First-principles data

KSrBi (P4/nmm, No. 129)
functional: DD-RSH-CAM
onset of strong absorption (10 per μm): 2.188 eV
reflectance at 589 nm: 27.91 %
refractive index at 589 nm: 3.190
extinction coefficient at 589 nm: 0.382
refractive index at 193 nm: 0.787
extinction coefficient at 193 nm: 0.905

Ag2CaSiS4 (Pmn21)
functional: B3LYP
onset of strong absorption (10 per μm): 4.459 eV
reflectance at 589 nm: 15.30 %
refractive index at 589 nm: 2.285
extinction coefficient at 589 nm: 0.000
refractive index at 193 nm: 2.350
extinction coefficient at 193 nm: 1.428

SiC₂N₄ (Pn3̄m, No. 224), biaxial ε∥ = +3.6%, (111) plane
functional: GW (G₀W₀@HSE06)
onset of strong absorption (10 per μm): 7.738 eV
reflectance at 589 nm: 4.410 %
refractive index at 589 nm: 1.532
extinction coefficient at 589 nm: 0.000
refractive index at 193 nm: 1.790
extinction coefficient at 193 nm: 0.000

ordered Mg₀.₈Hg₀.₂S (R3̄m, No. 166)
functional: MS-PBEl
onset of strong absorption (10 per μm): 2.915 eV
reflectance at 589 nm: 22.80 %
refractive index at 589 nm: 2.827
extinction coefficient at 589 nm: 0.035
refractive index at 193 nm: 2.668
extinction coefficient at 193 nm: 1.930

Na₂ScBiSe₂S₂ (P2/m, No. 10)
functional: HSE06
onset of strong absorption (10 per μm): 3.278 eV
reflectance at 589 nm: 22.95 %
refractive index at 589 nm: 2.839
extinction coefficient at 589 nm: 0.000
refractive index at 193 nm: 1.574
extinction coefficient at 193 nm: 2.137

CuSbS₂ (copper antimony disulphide) (Pnma, No. 62), at 3 gigapascals
functional: r2SCAN
onset of strong absorption (10 per μm): 1.777 eV
reflectance at 589 nm: 46.15 %
refractive index at 589 nm: 4.754
extinction coefficient at 589 nm: 1.485
refractive index at 193 nm: 1.772
extinction coefficient at 193 nm: 2.144

HfO₃ (Cmcm, No. 63)
functional: HSE06+D3(BJ)
onset of strong absorption (10 per μm): 7.981 eV
reflectance at 589 nm: 9.607 %
refractive index at 589 nm: 1.898
extinction coefficient at 589 nm: 0.000
refractive index at 193 nm: 2.183
extinction coefficient at 193 nm: 0.021

In₂Si₂O₇ (indium pyrosilicate) (C2/m, No. 12), at 10 gigapascals
functional: evGW0@r²SCAN
onset of strong absorption (10 per μm): 7.553 eV
reflectance at 589 nm: 6.175 %
refractive index at 589 nm: 1.661
extinction coefficient at 589 nm: 0.000
refractive index at 193 nm: 1.855
extinction coefficient at 193 nm: 0.026